- GaN (space group F-43m, #216), under [100] uniaxial tensile stress: r²SCAN tensile modulus at low strain 178 GPa
- Si (space group P63/mmc, #194), hexagonal-diamond structure, in tension along [0001], other stresses relaxed: r²SCAN tensile modulus at low strain 218 GPa
- ZrC (space group Fm-3m, #225), under [111] uniaxial tensile stress: r²SCAN tensile modulus at low strain 397 GPa
- Mo3Al (space group Pm-3n, #223), Cr3Si-type phase, stretched in the [100] direction under uniaxial stress conditions: r²SCAN tensile modulus at low strain 392 GPa
- MgF2 (space group P42/mnm, #136), rutile-type, pulled along [100] with all other stress components at zero: r²SCAN tensile modulus at low strain 78 GPa